Simulation summary

[SG4] Pd3W in I4/mmm, P = 5 GPa: DOS near E_F (about ±0.2 eV) = 0.632 states/eV per atom, ⟨v_F⟩ = 3.975 10⁵ m/s